Relaxed structures from a DFT study of a Si dangling bond (backed by three Si, a model of the Pb1 centre) near the interface of SiO2 on Si(001) (model 2)

They can include metastable forms and reference structures, such as a clean host or a free molecule. Learned potentials proposed many of the starting structures, and made any amorphous part.

A reaction's end (H6O84Si167, charge +1, net moment 1 μB), relaxed in r2SCAN:
257
Lattice="12.1738 0 0 0 12.1738 0 0.0833 -0.0539 29.9199" pbc="T T T"
Si 8.791 6.84 0.085
H 10.227 7.407 0.413
Si 7.029 10.756 0.547
O 7.749 7.906 0.644
Si 4.13 5.262 0.654
Si 0.971 0.422 0.82
O 8.559 5.514 0.915
H 3.544 1.224 1.15
Si 10.07 3 1.097
O 3.924 6.816 1.059
O 2.061 11.418 1.145
Si 4.93 1.756 1.213
Si 0.041 4.067 1.225
Si 11.687 7.877 1.236
Si 10.936 11.685 1.239
O 2.988 9.094 1.896
Si 7.306 8.854 1.954
Si 6.173 0.065 2.218
Si 1.171 2.329 2.311
Si 8.738 4.561 2.258
Si 4.763 3.763 2.352
Si 3.58 7.656 2.417
Si 9.945 1.156 2.501
Si 12.125 5.999 2.531
Si 11.074 9.741 2.49
Si 2.554 10.576 2.458
Si 5.609 8.011 3.532
Si 7.954 0.661 3.641
Si 6.746 4.264 3.551
Si 9.076 9.151 3.585
Si 4.389 11.504 3.62
Si 2.995 3.013 3.683
Si 1.865 6.673 3.743
Si 10.267 5.469 3.831
Si 11.678 1.821 3.883
Si 0.708 10.262 3.874
Si 6.157 6.127 4.907
Si 3.708 1.169 4.981
Si 7.332 2.473 5.004
Si 4.963 9.726 5.032
Si 8.535 10.981 4.995
Si 2.435 4.826 5.08
Si 9.672 7.358 5.057
Si 11.001 3.662 5.163
Si 1.255 8.435 5.183
Si 0.078 12.133 5.161
Si 4.328 5.481 6.331
Si 1.933 0.577 6.436
Si 5.513 1.829 6.364
Si 9.136 3.04 6.432
Si 7.882 6.707 6.413
Si 11.534 7.892 6.446
Si 3.134 9.1 6.422
Si 6.746 10.355 6.402
Si 10.36 11.537 6.408
Si 0.643 4.276 6.497
Si 6.133 0.01 7.742
Si 4.914 3.658 7.733
Si 9.764 1.194 7.766
Si 1.277 2.406 7.787
Si 8.529 4.877 7.774
Si 12.17 6.092 7.83
Si 3.708 7.275 7.761
Si 7.309 8.533 7.777
Si 10.965 9.732 7.791
Si 2.512 10.927 7.788
Si 7.949 0.589 9.12
Si 11.609 1.778 9.125
Si 3.095 3.044 9.129
Si 6.718 4.253 9.138
Si 1.86 6.718 9.134
Si 5.493 7.921 9.143
Si 9.136 9.122 9.134
Si 0.648 10.337 9.124
Si 4.327 11.572 9.127
Si 10.345 5.464 9.165
Si 3.697 1.205 10.499
Si 7.316 2.392 10.476
Si 10.968 3.599 10.472
Si 2.467 4.878 10.47
Si 6.125 6.102 10.487
Si 9.75 7.319 10.5
Si 1.249 8.539 10.516
Si 4.898 9.76 10.502
Si 8.553 10.948 10.498
Si 0.045 12.136 10.52
Si 9.143 2.962 11.825
Si 0.624 4.25 11.796
Si 4.298 5.486 11.827
Si 1.885 0.567 11.88
Si 5.511 1.795 11.875
Si 7.935 6.733 11.862
Si 11.567 7.942 11.862
Si 3.068 9.189 11.874
Si 6.723 10.371 11.852
Si 10.387 11.505 11.88
Si 1.272 2.441 13.146
Si 8.521 4.827 13.101
Si 12.142 6.071 13.135
Si 3.709 7.339 13.149
Si 9.734 1.136 13.22
Si 4.926 3.659 13.183
Si 7.375 8.603 13.23
Si 10.999 9.722 13.332
Si 6.058 12.13 13.271
Si 2.451 10.946 13.355
Si 1.819 6.741 14.383
Si 11.621 1.795 14.457
Si 3.104 3.038 14.506
Si 6.761 4.269 14.537
Si 10.291 5.429 14.471
Si 5.539 7.962 14.517
Si 7.892 0.519 14.608
Si 9.156 9.168 14.718
Si 0.617 10.347 14.771
Si 4.288 11.502 14.753
Si 2.56 4.983 15.691
Si 10.987 3.601 15.78
Si 6.369 6.203 15.824
Si 7.418 2.445 15.86
Si 9.42 7.112 15.881
Si 12.166 0.142 16.023
Si 3.685 1.28 15.966
Si 1.171 8.348 15.978
Si 4.877 9.572 16.118
Si 8.505 10.987 16.171
O 7.885 6.652 16.441
Si 0.628 4.481 16.947
Si 4.234 6.034 17.034
Si 11.502 7.284 17.142
Si 5.582 1.986 17.203
Si 9.369 2.606 17.194
Si 10.119 0.28 17.259
Si 1.813 0.899 17.346
Si 3.224 8.228 17.287
O 12.145 5.85 17.603
Si 6.757 9.96 17.552
O 5.319 3.332 18.078
H 2.18 11.943 18.238
O 6.048 0.853 18.262
Si 1.463 2.985 18.502
O 11.342 8.072 18.546
O 9.154 3.373 18.654
Si 4.264 4.394 18.696
O 3.014 8.551 18.888
O 2.889 3.594 19.034
Si 6.032 11.611 19.03
O 9.91 10.168 19.161
O 8.834 7.849 19.429
Si 7.278 8.387 19.355
Si 10.502 11.654 19.415
O 6.252 7.115 19.491
Si 10.241 8.649 19.554
O 4.538 11.391 19.63
O 0.458 2.897 19.771
O 12.072 11.671 19.875
O 4.865 4.93 20.097
Si 8.909 3.211 20.252
O 7.076 11.691 20.274
O 7.908 1.973 20.507
Si 2.94 8.344 20.494
Si 5.365 6.364 20.643
H 7.05 9.196 20.575
O 9.662 0.063 20.676
O 2.333 0.036 20.826
O 1.438 7.934 20.924
Si 8.131 0.464 21.039
O 10.317 2.917 20.988
O 8.218 4.495 20.97
O 4.06 7.269 20.985
O 10.965 8.685 20.99
Si 3.662 11.281 20.981
Si 11.905 2.753 21.198
O 3.25 9.745 21.219
Si 0.755 12.104 21.194
Si 12.196 7.917 21.707
O 0.164 1.312 21.785
O 11.722 6.375 21.754
O 6.285 5.995 21.933
O 4.568 11.72 22.239
O 0.183 3.865 22.265
Si 7.293 4.768 22.285
O 0.649 10.981 22.327
H 7.941 0.352 22.488
O 6.537 3.392 22.724
Si 11.992 5.291 22.904
O 0.121 8.612 23.179
O 8.175 5.186 23.585
Si 12.212 10.184 23.571
Si 4.583 0.01 23.779
O 4.917 1.582 23.776
O 1.062 5.841 23.757
O 10.692 10.702 23.805
O 10.751 5.268 23.917
Si 6.072 2.648 24.087
O 3.126 11.887 24.42
Si 9.395 4.731 24.547
O 9.54 3.12 24.657
O 5.71 11.434 24.652
O 8.187 10.56 24.783
O 7.287 1.876 24.852
O 5.428 6.379 24.897
O 6.215 8.891 24.919
O 0.94 10.465 24.897
O 3.122 5.144 25.007
Si 9.697 11.055 25.027
O 5.447 3.767 25.064
O 9.603 0.495 25.216
Si 1.554 5.401 25.211
Si 6.693 10.375 25.344
Si 8.811 1.895 25.415
Si 4.637 5.087 25.465
Si 2.36 10.972 25.499
O 0.841 3.987 25.62
Si 5.946 7.594 25.818
O 3.288 9.713 25.923
O 9.193 5.38 26.026
O 1.237 6.599 26.268
O 10.294 10.18 26.254
O 2.829 2.481 26.502
O 7.317 7.174 26.568
Si 1.302 2.932 26.766
O 0.379 1.579 26.871
O 2.111 11.783 26.875
O 8.815 2.239 26.997
O 4.838 7.906 26.956
O 6.652 10.496 26.983
H 3.543 2.608 27.137
O 4.632 5.156 27.087
Si 8.175 5.942 27.134
Si 3.713 8.996 27.316
O 7.209 4.741 27.636
Si 1.067 7.442 27.64
O 11.992 8.511 27.581
Si 11.107 9.889 27.603
Si 0.876 0.248 27.685
O 11.985 11.223 27.898
O 2.409 8.295 27.969
O 5.321 2.891 28.06
O 1.139 3.748 28.142
Si 5.682 4.479 28.091
O 5.504 0.275 28.258
O 8.978 6.527 28.434
O 4.406 10.044 28.355
Si 5.826 10.849 28.357
O 9.254 0.168 28.519
Si 8.865 1.743 28.516
O 0.871 6.325 28.826
O 9.98 9.792 28.794
Si 5.834 1.671 29.014
O 1.297 0.758 29.172
O 7.425 1.881 29.233
Si 1.306 4.813 29.32
O 9.858 2.659 29.411
O 5.486 5.122 29.558
Si 9.379 11.111 29.602
O 2.875 4.762 29.772
